First-principles data

We ran DFT-r2SCAN on Li2RuCdH6 in Cm and found that its number of 4d electrons per ruthenium atom in filled states is 7.8, its occupied Ru 4d band center relative to the valence band maximum is -1.43 eV, its number of 4d electrons per cadmium atom in filled states is 10, its occupied Cd 4d band center relative to the valence band maximum is -7.79 eV, its number of 1s electrons per hydrogen atom in filled states is 1.3 and its occupied H 1s band center relative to the valence band maximum is -3.17 eV.
We ran DFT-r2SCAN on BaAuScSe2S in #63 and found that its number of 5p electrons per barium atom in filled states is 6.0, its occupied Ba 5p band center relative to the valence band maximum is -13.22 eV, its number of 5d electrons per gold atom in filled states is 9.6, its occupied Au 5d band center relative to the valence band maximum is -4.04 eV, its number of 3d electrons per scandium atom in filled states is 1.6 and its number of 4p electrons per selenium atom in filled states is 5.0.
We ran DFT-r2SCAN on Ag4MnGe2S7 in Cc and found that its number of 4p electrons per germanium atom in filled states is 2.2, its number of 3p electrons per sulfur atom in filled states is 4.8 and its occupied S 3p band center relative to the valence band maximum is -3.15 eV.
When Ba2ZnS3 in Pnma is calculated with r²SCAN+rVV10, the number of 5p electrons per barium atom in filled states is 6.0, the occupied Ba 5p band center relative to the valence band maximum is -11.83 eV, the number of 3d electrons per zinc atom in filled states is 10, the occupied Zn 3d band center relative to the valence band maximum is -6.05 eV, the number of 3p electrons per sulfur atom in filled states is 5.4 and the occupied S 3p band center relative to the valence band maximum is -1.46 eV.